First-principles data

MoO2I2 on Mo(321) with 5.4 preadsorbed Al atoms per nm², slab area 1.11 × 10⁻¹⁴ cm² per cell / r2SCAN+rVV10//rev-vdW-DF2 (remark: the same calculation in rev-vdW-DF2 missed its lab check on clean surfaces; it may split as it lands; the clean surface was searched harder than the layer) / change in E_ads with respect to the pristine surface (positive = less strongly bound): 1.55 eV